Computed values

When CuI dissociation (CuI* → Cu* + I*) on Al-terminated θ-CuAl₂(001) carrying 6.2 preadsorbed C₂H₅ per square nanometre (surface cell area 1.46 nm²) is calculated with r²SCAN+rVV10//rev-vdW-DF2 (remark: the same calculation in rev-vdW-DF2 missed its lab check on clean surfaces' barriers; the surface itself rearranges; the layer rearranges into a higher form than its reference, and a lower one may exist; the layer has a lower arrangement that the search missed; the barrier may be too high, as the path starts above the reactants' lowest state; the saddle has no imaginary mode on a rigid slab), the forward activation barrier from the adsorbed reactant is 0.73 eV.
When the gas-phase conversion of Ni(CH₂CHCH₂)₂ to Ni(CH₂CHCH₂)Br via protonolysis by HBr with release of CH₃CHCH₂ is calculated with ωB97M-V//ωB97X-D3(BJ) (remark: this method missed its lab check on activation energies), the activation enthalpy at 298 K relative to the separated reactants on the singlet surface is 25.8 kJ/mol.